Task: estimate the PET-OMat-S (machine-learned potential) result for HfCoNiGa (F-43m) (remark: without LO-TO splitting).
Answer: highest-frequency Γ mode without LO–TO splitting 198 1/cm

Q: What does SevenNet-l3i5 (machine-learned potential) give for V2PtSi2 (P4/mbm) (remark: without LO-TO splitting)?
A: The highest-frequency Γ mode without LO–TO splitting is 487 1/cm.

Q: What does PET-OMat-S (machine-learned potential) give for Co2Ni3As2 (Ibam) (remark: without LO-TO splitting)?
A: The highest-frequency Γ mode without LO–TO splitting is 323 1/cm.

Q: What does PBEsol give for HfTi2Al4 (I4/mmm) (remark: without LO-TO splitting)?
A: The highest-frequency Γ mode without LO–TO splitting is 415 1/cm.

Task: estimate the PET-OMAD-S (machine-learned potential) result for Sr2Pd4As3 (I-4m2) (remark: without LO-TO splitting).
Answer: highest-frequency Γ mode without LO–TO splitting 272 1/cm

Task: estimate the SevenNet-l3i5 (machine-learned potential) result for V2CGe (R3m) (remark: without LO-TO splitting).
Answer: highest-frequency Γ mode without LO–TO splitting 589 1/cm

Q: What does PET-OMAD-S (machine-learned potential) give for V2AuS4 (Imm2) (remark: without LO-TO splitting)?
A: The highest-frequency Γ mode without LO–TO splitting is 511 1/cm.

Task: estimate the PBEsol result for YScPt2 (Fm-3m) (remark: without LO-TO splitting).
Answer: highest-frequency Γ mode without LO–TO splitting 215 1/cm

Task: estimate the PBEsol result for Ni2SnSb (Pmmn) (remark: without LO-TO splitting).
Answer: highest-frequency Γ mode without LO–TO splitting 279 1/cm

Q: What does PBEsol give for Sc3Mn2PdGe3 (Amm2) (remark: not the ground state; without LO-TO splitting)?
A: The highest-frequency Γ mode without LO–TO splitting is 286 1/cm.

Q: What does PET-OMat-S (machine-learned potential) give for Rh4CoNi5 (C2/m) (remark: without LO-TO splitting)?
A: The highest-frequency Γ mode without LO–TO splitting is 253 1/cm.

Q: What does MACE-MPA-0 (machine-learned potential) give for BaCuSe2 (P4/nmm) (remark: without LO-TO splitting)?
A: The highest-frequency Γ mode without LO–TO splitting is 195 1/cm.